First-principles data

compound	method	remark	calculated Tauc gap [eV]
a-Ge<sub>45</sub>Se<sub>29</sub>Te<sub>15</sub>Sb<sub>11</sub>	r2SCAN with HSE06's shift	a learned potential made the glass; this method failed a lab check: Tauc gap, between like materials	0.507